* cubic BN (F-43m) with Cd on 3.12% of the B sites (2.7×10²¹ cm⁻³), periodic array of neutral dopants, at the undoped r2SCAN lattice, no spin-orbit coupling: TASK on r2SCAN geometries (remark: not checked against measurements; the valence band edge is ill-defined) calculated mean position of the second-lowest minority-spin-channel impurity band within the gap with respect to the valence-band top 0.74 eV, calculated second-lowest minority-spin in-gap impurity band bottom relative to the VBM 0.64 eV, calculated top of the second-lowest minority-spin impurity band in the band gap, measured from the valence-band maximum 0.88 eV, filling of the second-lowest minority-spin impurity band in the gap 51 %, fraction on Cd of the second-lowest minority-spin impurity band in the band gap 20 %, projected weight on the cadmium dopant's neighbours of the second-lowest minority-spin impurity band in the band gap 42 %